compound & system & functional & result \\
\hline
gaseous NO3 & name: the neutral radical of the nitrato ligand & ωB97X-D3(BJ) & shortest distance between bonded nitrogen and oxygen atoms 1.189 Å; length of the longest N–O bond 1.249 Å \\
gaseous HNO3 & name: nitric acid & ωB97X-D3(BJ) & shortest distance between bonded nitrogen and oxygen atoms 1.188 Å; length of the longest N–O bond 1.387 Å; d(O-H) 0.971 Å \\